First-principles data

monoclinic LaYMo2N6 (space group Pm), +2.4% uniaxial strain along [001] by GGA-PBEsol -> lowest optical phonon at the zone centre (negative if imaginary) 53.04 cm⁻¹
KGaSe2 (space group C2/c), +0.8% biaxial strain in the (001) plane by GGA-PBEsol -> energy relative to the unstrained cell 0.304 meV/atom, mean in-plane stress, positive in tension 0.202 GPa
tetragonal ScInAl2N4 (space group P-4m2), at 10 GPa by PET-OMat-S+D3(BJ) (machine-learned potential) -> lowest optical phonon at the zone centre (negative if imaginary) 108.6 cm⁻¹, mean lattice thermal conductivity at 300 K 60.93 W/(m K), lattice thermal conductivity across the c axis at 300 K 81.25 W/(m K), lattice thermal conductivity along the c axis at 300 K 20.30 W/(m K), mean lattice thermal conductivity at 300 K with a single isotope of each element 61.15 W/(m K)
monoclinic Be2Zn3CdSe2Te4 (space group C2), +2% uniaxial strain along [100] by PBEsol0 -> calculated smallest direct gap 2.647 eV
Cu2GaAlO4 (space group Pnnm) by PET-OMAD-S (machine-learned potential) -> shear modulus (Hill average) 64.88 GPa, Young's modulus (Hill average) 172.7 GPa, Poisson's ratio (Hill average) 0.331, longitudinal speed of sound in a polycrystal 6.695 km/s, transverse speed of sound in a polycrystal 3.364 km/s, elastic Debye temperature 514.2 K
VTlF3 (space group Pm-3m) by r²SCAN -> formation energy -2.63 eV/atom
tetragonal K2OsO2Br4 (space group I4/mmm) by HSE -> volume 28.7 Å³/atom
cubic TiPdNiSn (space group F-43m) by r²SCAN -> density of states within about 0.2 eV of the Fermi level 0.605 states/eV per atom, mean Fermi velocity 3.526 10⁵ m/s, Drude plasma energy (mean over directions) 3.708 eV, resistivity times mean free path, ρλ (mean over directions) 13.76 10⁻¹⁶ Ω m²
orthorhombic Zr2Ti3VO2 (space group Imm2), -2.4% uniaxial strain along [010] by GGA-PBEsol -> density of states within about 0.2 eV of the Fermi level 0.643 states/eV per atom, energy relative to the unstrained cell 6.203 meV/atom, uniaxial stress, positive in tension -5.934 GPa
orthorhombic Cu2CdTiS2Se2 (space group Fmm2) by DFT-LDA -> electron effective mass 0.80 m_e
InAlS2 (space group P-1) by GGA-PBEsol -> calculated band gap 0.38 eV
cubic boron arsenide (space group F-43m), +2% biaxial strain in the (110) plane, other dimensions held by HLE17 -> calculated smallest direct gap 3.432 eV [measured: unstrained BAs (F-43m): smallest direct gap 4.12 eV (298 K, ellipsometry)]